First-principles data

AlV [P-6m2] by PBEsol => density of electronic states g(E) within roughly 0.2 eV on either side of the Fermi level 0.687 states/eV per atom
L10 CoPt, (110) surface, 7.6 Å thin film by PBE => density of electronic states g(E) within roughly 0.2 eV on either side of the Fermi level 1.497 states/eV per atom, spin polarization ratio near the Fermi energy -65.83 %, highest spin moment of any atom 2.088 Bohr magnetons
MnPtSb [F-43m], (110) surface, 4.4 Å film by PBE => density of electronic states g(E) within roughly 0.2 eV on either side of the Fermi level 0.735 states/eV per atom, spin polarization ratio near the Fermi energy 45.42 %, highest spin moment of any atom 3.905 Bohr magnetons
rock-salt TiC [Fm-3m] by LDA => density of electronic states g(E) within roughly 0.2 eV on either side of the Fermi level 0.155 states/eV per atom, average v_F 5.480 10⁵ m/s